DFT results

At the optB88-vdW//r2SCAN+rVV10 level, a full inhibitor layer of bis(dimethylamino)dimethylsilane (bound by SiMe2(NMe2)2 → SiC4H12N* + C2H6N*) on bare TiN(100) surface (1.78 nm² surface unit cell, packing density 1.1 molecules/nm²) (remark: r2SCAN+rVV10 missed its lab check on layers' densities and losses) shows a mean energy of reaction per molecule of -1.48 eV and an energy change on re-adsorption of the most loosely bound inhibitor molecule of -1.55 eV.

According to optB88-vdW//r2SCAN+rVV10, a full inhibitor layer of pyrrole (bound by pyrrole → C4H4N* + H*, opening a bond of the surface) on NH2/NH-terminated amorphous Si3N4 (4.3 NH2/nm², 4.3 NH/nm²) (1.16 nm² surface unit cell, packing density 1.7 molecules/nm²) (remark: r2SCAN+rVV10 missed its lab check on layers' densities and losses; one more molecule would fit; one patch of a glass that a learned potential made; sensitive to the site; the slab has a lower form; this layer may not form) has a mean energy of reaction per molecule of -1.60 eV and an energy change on re-adsorption of the most loosely bound inhibitor molecule of -1.15 eV.

At the ωB97M-V//r2SCAN+rVV10 level, a full inhibitor layer of butanethiol (bound by BuSH + OH* → C4H9S* + H2O) on (0001)-oriented hexagonal La2O3 with a hydroxyl-terminated surface carrying 10.0 OH sites per nm² (1.20 nm² surface unit cell, packing density 5.8 molecules/nm²) (remark: r2SCAN+rVV10 missed its lab check on layers' densities and losses; the slab has a lower form) shows a mean energy of reaction per molecule of -0.19 eV and an energy change on re-adsorption of the most loosely bound inhibitor molecule of -0.07 eV.

According to rev-vdW-DF2//r2SCAN+rVV10, a full inhibitor layer of 1-hexyne (bound by BuCCH + OH* → C6H9* + H2O) on amorphous HfO2 surface bearing 6.7 OH groups per nm² (1.19 nm² surface unit cell, packing density 5.0 molecules/nm²) (remark: r2SCAN+rVV10 missed its lab check on layers' densities and losses; one patch of a glass that a learned potential made; the full layer is unfavourable at 200 °C and 100 Pa) has a mean energy of reaction per molecule of 0.73 eV and an energy change on re-adsorption of the most loosely bound inhibitor molecule of 0.79 eV.

At the rev-vdW-DF2//r2SCAN+rVV10 level, a full inhibitor layer of butylphosphonic acid (bound by BuPO3H2 → PC4H10O3* + ½ H2) on clean (0001) surface of ruthenium (1.57 nm² surface unit cell, packing density 5.7 molecules/nm²) (remark: r2SCAN+rVV10 missed its lab check on layers' densities and losses) shows a mean energy of reaction per molecule of -1.92 eV and an energy change on re-adsorption of the most loosely bound inhibitor molecule of -2.39 eV.

At the HSE06-D3(BJ)//r2SCAN+rVV10 level, a full inhibitor layer of aniline (bound by aniline → C6H6N* + H*, opening a bond of the surface) on methylated amorphous SiO2 with 2.8 Si-CH3/nm² and 1.4 OH/nm² (model of SiOCH) (1.45 nm² surface unit cell, packing density 4.1 molecules/nm²) (remark: r2SCAN+rVV10 missed its lab check on layers' densities and losses; one patch of a glass that a learned potential made; sensitive to the site; the slab may have a lower form; this layer may not form) shows a mean energy of reaction per molecule of -0.52 eV.

At the rev-vdW-DF2//r2SCAN+rVV10 level, a full inhibitor layer of acetylacetone (enol) (bound by Hacac + H* → C5H7O2* + H2) on 2×1-reconstructed Si(100) with both atoms of each dimer terminated by one H apiece (1.18 nm² surface unit cell, packing density 3.4 molecules/nm²) (remark: r2SCAN+rVV10 missed its lab check on layers' densities and losses; this layer may not form) shows a mean energy of reaction per molecule of -0.31 eV and an energy change on re-adsorption of the most loosely bound inhibitor molecule of -0.19 eV.

At the RPBE//r2SCAN+rVV10 level, a full inhibitor layer of pyrrole (bound by pyrrole → C4H4N* + ½ H2) on clean (110) surface of molybdenum (1.54 nm² surface unit cell, packing density 4.6 molecules/nm²) (remark: r2SCAN+rVV10 missed its lab check on layers' densities and losses; the full layer is unfavourable at 200 °C and 100 Pa) shows a mean energy of reaction per molecule of 0.03 eV and an energy change on re-adsorption of the most loosely bound inhibitor molecule of 1.52 eV.

According to r2SCAN+rVV10, a full inhibitor layer of butanoic acid (bound by nPrCOOH → C4H7O2* + ½ H2) on clean (111) surface of copper (1.48 nm² surface unit cell, packing density 6.1 molecules/nm²) (remark: this method missed its lab check on layers' densities and losses) has a mean energy of reaction per molecule of -0.99 eV and an energy change on re-adsorption of the most loosely bound inhibitor molecule of -0.97 eV.

According to rev-vdW-DF2//r2SCAN+rVV10, a full inhibitor layer of ethanol (bound by EtOH + OH* → C2H5O* + H2O) on amorphous Al2O3 surface bearing 7.2 OH groups per nm² (1.11 nm² surface unit cell, packing density 5.4 molecules/nm²) (remark: r2SCAN+rVV10 missed its lab check on layers' densities and losses; one patch of a glass that a learned potential made; the slab has a lower form) has a mean energy of reaction per molecule of -0.05 eV and an energy change on re-adsorption of the most loosely bound inhibitor molecule of 0.10 eV.

According to rev-vdW-DF2//r2SCAN+rVV10, a full inhibitor layer of (dimethylamino)trimethylsilane (bound by SiMe3(NMe2) + H* → SiC3H9* + C2H7N) on hydroxylated monoclinic ZrO2(-111), with 4.5 bridging OH per nm² (1.33 nm² cell, 3.0 molecules per nm²) (remark: r2SCAN+rVV10 missed its lab check on layers' densities and losses) has a mean energy of reaction per molecule of -0.89 eV and an energy change on re-adsorption of the most loosely bound inhibitor molecule of -0.78 eV.

According to RPBE//r2SCAN+rVV10, a full inhibitor layer of butanethiol (bound by BuSH → C4H9S* + ½ H2) on bare Pt(111) (1.67 nm² cell, 5.4 molecules per nm²) (remark: r2SCAN+rVV10 missed its lab check on layers' densities and losses) has a mean energy of reaction per molecule of -0.06 eV and an energy change on re-adsorption of the most loosely bound inhibitor molecule of 0.63 eV.

At the optB88-vdW//r2SCAN+rVV10 level, a full inhibitor layer of butanethiol (bound by BuSH → C4H9S* + H*) on bare TiC(100) surface (1.21 nm² surface unit cell, packing density 2.5 molecules/nm²) (remark: r2SCAN+rVV10 missed its lab check on layers' densities and losses) shows a mean energy of reaction per molecule of -1.35 eV and an energy change on re-adsorption of the most loosely bound inhibitor molecule of -1.20 eV.

At the r2SCAN+rVV10 level, a full inhibitor layer of iodoethane (bound by EtI → C2H4* + I* + ½ H2) on clean (110) surface of tungsten (1.48 nm² surface unit cell, packing density 2.7 molecules/nm²) (remark: this method missed its lab check on layers' densities and losses; the first product reacted further) shows a mean energy of reaction per molecule of -3.14 eV and an energy change on re-adsorption of the most loosely bound inhibitor molecule of -2.71 eV.

According to r2SCAN+rVV10, a full inhibitor layer of bis(dimethylamino)dimethylsilane (bound by SiMe2(NMe2)2 + H* → SiC4H12N* + C2H7N) on non-crystalline RuO2 skin on Ru(0001) carrying 3.8 OH groups per nm² (native oxide of ruthenium, modelled) (1.57 nm² surface unit cell, packing density 1.9 molecules/nm²) (remark: this method missed its lab check on layers' densities and losses; its electronic state is in doubt; one patch of a glass that a learned potential made) has a mean energy of reaction per molecule of -1.26 eV and an energy change on re-adsorption of the most loosely bound inhibitor molecule of -1.14 eV.

According to r2SCAN+rVV10, a full inhibitor layer of (dimethylamino)trimethylsilane (bound by SiMe3(NMe2) + H* → SiC3H9* + C2H7N) on Cu2O(100) with 5.6 bridging OH/nm² (model of native copper oxide) (1.43 nm² surface unit cell, packing density 2.8 molecules/nm²) (remark: this method missed its lab check on layers' densities and losses) has a mean energy of reaction per molecule of -0.97 eV and an energy change on re-adsorption of the most loosely bound inhibitor molecule of -0.95 eV.

At the r2SCAN+rVV10 level, a full inhibitor layer of acetic acid (bound by AcOH + OH* → C2H3O2* + H2O) on amorphous Ta2O5 surface bearing 4.7 OH groups per nm² (1.27 nm² surface unit cell, packing density 3.9 molecules/nm²) (remark: this method missed its lab check on layers' densities and losses; one patch of a glass that a learned potential made; the slab has a lower form) shows a mean energy of reaction per molecule of -0.27 eV and an energy change on re-adsorption of the most loosely bound inhibitor molecule of -0.03 eV.

At the HSE06-D3(BJ)//r2SCAN+rVV10 level, a full inhibitor layer of butanethiol (bound by BuSH + OH* → C4H9S* + H2O) on hydroxylated wurtzite ZnO(0001), with 5.6 bridging OH per nm² (1.44 nm² cell, 5.5 molecules per nm²) (remark: r2SCAN+rVV10 missed its lab check on layers' densities and losses) shows a mean energy of reaction per molecule of -1.05 eV and an energy change on re-adsorption of the most loosely bound inhibitor molecule of -1.01 eV.

According to HSE06-D3(BJ)//r2SCAN+rVV10, a full inhibitor layer of (dimethylamino)trimethylsilane (bound by SiMe3(NMe2) + H* → SiC3H9* + C2H7N) on hydroxylated rutile SnO2(110), with 4.7 terminal OH and 4.7 bridging OH per nm² (1.29 nm² surface unit cell, packing density 2.3 molecules/nm²) (remark: r2SCAN+rVV10 missed its lab check on layers' densities and losses; this layer may not form) has a mean energy of reaction per molecule of -0.95 eV and an energy change on re-adsorption of the most loosely bound inhibitor molecule of -1.01 eV.

At the RPBE//r2SCAN+rVV10 level, a full inhibitor layer of 3-hexyne (bound by hexyne → C6H9* + H*) on bare C54-TiSi2(001) (1.57 nm² cell, 2.6 molecules per nm²) (remark: r2SCAN+rVV10 missed its lab check on layers' densities and losses; the slab has a lower form) shows a mean energy of reaction per molecule of -0.35 eV and an energy change on re-adsorption of the most loosely bound inhibitor molecule of -0.26 eV.

At the rev-vdW-DF2//r2SCAN+rVV10 level, a full inhibitor layer of (dimethylamino)trimethylsilane (bound by SiMe3(NMe2) + H* → SiC3H9* + C2H7N) on wurtzite-type CoO(0001) surface with a bridging OH coverage of 5.7 nm⁻² (model of the native oxide of Co) (1.40 nm² surface unit cell, packing density 2.8 molecules/nm²) (remark: r2SCAN+rVV10 missed its lab check on layers' densities and losses; this layer may not form; this method nearly closes the oxide's gap) shows a mean energy of reaction per molecule of -0.85 eV and an energy change on re-adsorption of the most loosely bound inhibitor molecule of -1.05 eV.